iPrOH adsorbed on bare wurtzite ZnO(10-10), non-dissociative adsorption, θ = 0.75 nm⁻²; r²SCAN+rVV10; shortest bond from adsorbate O to surface Zn: 2.02 Å; shortest hydrogen bond (O-H···O, from the adsorbate's H to the acceptor): 1.58 Å; largest change in O-H bond length on adsorption: 0.054 Å; largest change in C-O bond length on adsorption: 0.014 Å